{"compound": "CaO2(001) surface", "space_group": "Immm", "system": "6.8 Å film", "method": "PET-OMat-S (machine-learned potential)", "surface formation energy [J/m2]": 0.70}
{"compound": "Mn2AuC", "space_group": "R-3m", "system": "(11-20) surface, 8.6 Å film", "method": "HSE03", "calculated E_gap [eV]": 0.00}
{"compound": "Cd2SeTe", "space_group": "I-42d", "method": "SevenNet-l3i5 (machine-learned potential)", "heat of formation [eV per atom]": -0.54}
{"compound": "Sr2OsH6", "space_group": "Fm-3m", "system": "neutral Sr vacancy, 72-atom cell, from the pure elements", "method": "PBEsol", "energy of formation [eV]": 6.02}
{"compound": "Pt5Au4", "space_group": "I4/mmm", "method": "r2SCAN", "N(E) within ~0.2 eV of E_F [states/eV per atom]": 0.678}
{"compound": "MgHfZrZn", "space_group": "P4mm", "system": "W substituting for Hf, 1 in 8", "method": "optB88-vdW", "N(E) within ~0.4 eV of E_F [states/eV per atom]": 0.719}
{"compound": "Mg2SbAsTe4Br2", "space_group": "Cm", "method": "r2SCAN+rVV10", "remark": "doubtful: it includes the strain energy of another functional's geometry", "ΔE_mix vs. C2/m MgSbTe2Br and C2/m MgAsTe2Br [meV per atom]": 2.556}
{"compound": "ordered Zr3Se0.5S1.5", "space_group": "Amm2", "method": "PBEsol", "bulk modulus [GPa]": 105}